Mo2CuRh [I4/mmm] was studied in PBEsol, where its ΔH_f equals 0.07 eV per atom.